Within r²SCAN, a neutral H interstitial defect (H$_{i}$) in O$_{5}$V$_{2}$ (Fdd2) (28-atom cell) is found to have a largest shift of a host atom of 0.283 Å. Within rMS-RPBEl, a (100) slab of Hg$_{5}$S$_{2}$Te$_{3}$ (I$\bar{4}$m2) (6.7 Å film) (remark: doubtful: it includes the strain energy of another functional's geometry) is found to have a surface energy of 0.1 J/m2.